Relaxed structures from a DFT study of Ce on Al's site in Ga3AlP4 (P-43m)

They can include metastable forms and reference structures, such as a clean host or a free molecule. Learned potentials proposed many of the starting structures, and made any amorphous part.

A periodic cell (Al5CeGa18P24, charge +1), relaxed in DD-RSH-CAM with forces of up to 0.12 eV/Å left:
48
Lattice="-5.4595 -5.4595 5.4595 -5.4595 5.4595 5.4595 -5.4595 0 -10.9189" pbc="T T T"
P -9.529 -1.403 -6.844
P -6.809 1.292 -6.831
Ce -10.431 -4.97 -5.941
Al -5.444 -0.019 -5.471
Ga -8.122 -2.665 -5.388
Ga -8.124 2.618 -5.409
P -12.11 4.235 -4.263
P -9.581 1.336 -4.085
P -4.145 1.37 -4.121
P -6.785 -1.323 -4.045
P -9.4 -3.955 -3.803
Ga -13.57 -0.068 -2.79
Ga -2.832 -0.057 -2.801
Ga -10.947 2.782 -2.794
Ga -8.214 0.004 -2.704
Ga -5.48 2.735 -2.727
Ga -10.956 -2.666 -2.615
P -12.316 1.377 -1.368
P -6.834 1.368 -1.369
P -6.807 -4.083 -1.29
P -4.101 -1.396 -1.343
P -9.579 -1.306 -1.298
P -9.567 4.057 -1.347
Al -5.474 -0.008 -0.051
Ga -8.222 -2.724 0.014
Al -10.942 0.049 0.028
Ga -8.192 2.711 0.011
P -6.864 -1.308 1.328
P -4.109 1.291 1.327
P -12.29 -1.356 1.356
P -9.57 1.374 1.385
P -6.823 4.092 1.366
Ga -2.663 -0.052 2.645
Ga -5.523 -2.657 2.661
Ga -5.516 2.615 2.659
Ga -13.572 -0.059 2.849
Ga -8.226 0.003 2.751
Ga -10.923 2.71 2.763
P -7.098 -3.944 3.936
P -3.95 3.809 3.945
P -9.629 -1.315 4.11
P -6.841 1.333 4.119
Al -5.423 -0.012 5.419
Ga -8.31 -2.668 5.488
Al -10.917 0.038 5.516
Ga -8.117 2.782 5.494
P -6.772 -1.402 6.766
P -9.532 1.376 6.879

A periodic cell (Al5CeGa18P24, net moment 1 μB), relaxed in DD-RSH-CAM:
48
Lattice="-5.4595 -5.4595 5.4595 -5.4595 5.4595 5.4595 -5.4595 0 -10.9189" pbc="T T T"
P -6.789 1.313 -6.861
Ga -8.109 -2.652 -5.457
Al -5.428 0.004 -5.497
Ga -8.143 2.66 -5.475
Ce -10.92 -5.344 -5.415
P -6.761 -1.303 -4.093
P -9.561 1.357 -4.101
P -9.298 -3.852 -3.847
Ga -13.609 -0.03 -2.755
Ga -2.801 -0.003 -2.811
Ga -10.909 -2.654 -2.659
Ga -5.454 -2.722 -2.725
Ga -8.192 0.004 -2.739
Ga -10.926 2.651 -2.669
P -4.081 -1.373 -1.37
P -6.824 1.374 -1.389
P -9.548 4.077 -1.373
P -6.787 -4.069 -1.309
P -9.558 -1.293 -1.309
P -12.291 1.306 -1.303
Al -5.457 0.009 -0.07
Ga -8.187 -2.699 -0.001
Ga -8.192 2.714 -0.007
Al -10.921 0.007 0.069
P -9.589 -4.067 1.304
P -6.818 -1.293 1.307
P -4.087 1.311 1.301
P -12.298 -1.377 1.362
P -9.553 1.375 1.384
P -6.838 4.073 1.364
Ga -10.925 -2.723 2.719
Ga -5.47 -2.661 2.656
Ga -8.188 0.002 2.732
Ga -5.456 2.659 2.665
Ga -13.573 -0.005 2.806
Ga -2.782 -0.033 2.754
P -7.049 -3.883 3.858
P -3.961 3.907 3.947
P -4.132 -1.371 4.128
P -9.614 -1.308 4.089
P -6.819 1.356 4.093
Ga -8.26 -2.665 5.441
Al -10.953 -0.003 5.493
Al -5.464 0.006 5.46
Ga -8.25 2.648 5.46
P -6.796 -1.373 6.79
P -9.596 1.308 6.853
P -6.992 3.877 6.985

A periodic cell (Al5CeGa18P24, charge -1, net moment 2 μB), relaxed in DD-RSH-CAM with forces of up to 0.14 eV/Å left:
48
Lattice="-5.4595 -5.4595 5.4595 -5.4595 5.4595 5.4595 -5.4595 0 -10.9189" pbc="T T T"
P -9.378 3.78 -6.996
P -9.541 -1.426 -6.829
P -6.825 1.267 -6.84
Al -5.439 -0.013 -5.503
Ga -8.131 2.619 -5.426
Ga -8.106 -2.657 -5.323
P -12.109 4.24 -4.262
P -4.151 1.368 -4.155
P -9.595 1.348 -4.086
P -6.757 -1.289 -4.037
P -9.34 -3.934 -3.731
Ga -13.545 -0.149 -2.796
Ga -2.845 -0.044 -2.8
Ga -10.989 2.79 -2.789
Ga -8.23 0.018 -2.711
Ga -5.467 2.727 -2.739
Ga -10.943 -2.693 -2.616
P -12.334 1.361 -1.356
P -6.831 1.374 -1.383
P -6.788 -4.089 -1.258
P -4.099 -1.413 -1.342
P -9.593 -1.295 -1.297
P -9.564 4.028 -1.34
Al -5.461 0.002 -0.072
Ga -8.227 -2.722 0.001
Al -10.958 0.051 0.036
Ga -8.188 2.691 0.021
P -6.874 -1.269 1.297
P -4.117 1.276 1.329
P -12.295 -1.364 1.364
P -9.58 1.373 1.394
P -6.826 4.083 1.374
Ga -5.583 -2.637 2.64
Ga -2.674 -0.109 2.638
Ga -5.5 2.62 2.68
Ga -8.228 0.012 2.768
Ga -10.933 2.7 2.777
Ga -13.574 -0.052 2.874
P -7.176 -3.903 3.869
P -9.641 -1.308 4.118
P -6.849 1.341 4.134
Ce -4.87 -4.82 4.863
Al -5.416 -0.021 5.409
Ga -8.312 -2.683 5.473
Al -10.906 0.041 5.548
Ga -8.123 2.79 5.543
P -6.741 -1.424 6.737
P -9.531 1.357 6.915

A periodic cell (Al5CeGa18P24, charge -3, net moment 2 μB), relaxed in DD-RSH-CAM with forces of up to 0.11 eV/Å left:
48
Lattice="-5.4595 -5.4595 5.4595 -5.4595 5.4595 5.4595 -5.4595 0 -10.9189" pbc="T T T"
P -6.839 1.273 -6.854
P -9.548 -1.405 -6.822
Ce -10.133 -4.616 -6.206
Al -5.447 0 -5.514
Ga -8.156 2.63 -5.442
Ga -8.084 -2.632 -5.287
P -12.09 4.266 -4.276
P -4.158 1.367 -4.161
P -9.607 1.357 -4.084
P -6.739 -1.264 -4.015
P -9.328 -3.964 -3.732
Ga -13.538 -0.188 -2.812
Ga -2.866 -0.052 -2.799
Ga -11.019 2.788 -2.795
Ga -8.247 0.022 -2.705
Ga -5.477 2.722 -2.742
Ga -10.922 -2.713 -2.632
P -6.846 1.376 -1.375
P -4.105 -1.421 -1.324
P -9.596 -1.302 -1.292
P -12.333 1.351 -1.349
P -9.59 4.013 -1.332
Al -5.47 0.004 -0.069
Ga -8.227 -2.731 -0.004
Al -10.97 0.042 0.043
Ga -8.204 2.694 0.034
P -6.89 -1.262 1.296
P -4.112 1.271 1.324
P -12.311 -1.369 1.368
P -9.588 1.364 1.403
P -6.832 4.079 1.378
Ga -5.612 -2.634 2.638
Ga -2.675 -0.125 2.63
Ga -5.495 2.612 2.682
Ga -8.238 0.004 2.786
Ga -10.937 2.693 2.794
Ga -13.583 -0.065 2.899
P -7.139 -3.977 3.882
P -3.985 3.82 3.959
P -9.643 -1.334 4.121
P -6.855 1.346 4.138
P -12.239 1.351 4.214
Ga -8.284 -2.722 5.445
Al -5.419 -0.009 5.408
Al -10.894 0.027 5.561
Ga -8.113 2.794 5.565
P -6.728 -1.439 6.719
P -9.533 1.36 6.911

A periodic cell (Al5CeGa18P24, charge -2, net moment 3 μB), relaxed in DD-RSH-CAM with forces of up to 0.11 eV/Å left:
48
Lattice="-5.4595 -5.4595 5.4595 -5.4595 5.4595 5.4595 -5.4595 0 -10.9189" pbc="T T T"
P -9.547 -1.433 -6.824
P -6.828 1.268 -6.846
Ce -10.281 -4.798 -6.059
Al -5.434 -0.005 -5.504
Ga -8.147 2.611 -5.429
Ga -8.098 -2.645 -5.311
P -12.097 4.246 -4.271
P -4.153 1.377 -4.154
P -9.607 1.338 -4.084
P -6.744 -1.276 -4.032
P -9.327 -3.92 -3.722
Ga -13.547 -0.142 -2.805
Ga -2.851 -0.046 -2.809
Ga -11.001 2.776 -2.796
Ga -5.468 -2.746 -2.677
Ga -8.23 0.014 -2.708
Ga -10.944 -2.694 -2.617
P -6.839 1.383 -1.383
P -6.787 -4.089 -1.261
P -4.091 -1.407 -1.336
P -9.593 -1.289 -1.294
P -12.337 1.359 -1.342
P -9.58 4.032 -1.348
Al -5.47 0.002 -0.082
Ga -8.223 -2.711 0.001
Al -10.952 0.054 0.048
Ga -8.194 2.716 0.021
P -6.87 -1.269 1.301
P -4.112 1.263 1.32
P -12.309 -1.357 1.355
P -9.573 1.379 1.399
P -6.822 4.087 1.375
Ga -5.592 -2.651 2.65
Ga -2.674 -0.111 2.636
Ga -10.935 -2.714 2.715
Ga -5.503 2.597 2.67
Ga -8.234 -0.001 2.77
Ga -13.572 -0.057 2.88
P -7.153 -3.936 3.882
P -3.938 3.774 3.918
P -9.641 -1.316 4.121
P -6.852 1.333 4.134
Al -5.422 -0.02 5.411
Ga -8.301 -2.706 5.467
Al -10.907 0.039 5.543
Ga -8.113 2.781 5.547
P -6.745 -1.431 6.735
P -9.542 1.364 6.911
